Al3ZnAg4 in I4/mmm, tetragonal / r²SCAN / interband ε_2 averaged over 800–2500 nm: 40
Ti3Te2 in I4/mmm, tetragonal / r2SCAN+rVV10 / interband ε_2 averaged over 800–2500 nm: 19
MgY2Si2 in P4/mbm, tetragonal / r²SCAN / interband ε_2 averaged over 800–2500 nm: 17
D03 AlCu3 / r²SCAN / interband ε_2 averaged over 800–2500 nm: 0.41
Sn5Nb6Sc in R-3m, rhombohedral / r²SCAN / interband ε_2 averaged over 800–2500 nm: 42
Cu2Au6Al in P42/mnm / r²SCAN / interband ε_2 averaged over 800–2500 nm: 35
Ti4AsN3 in P6_3/mmc, hexagonal / r²SCAN / interband ε_2 averaged over 800–2500 nm: 59
Hf3ScCa4As8 in R-3m, rhombohedral / r²SCAN / interband ε_2 averaged over 800–2500 nm: 10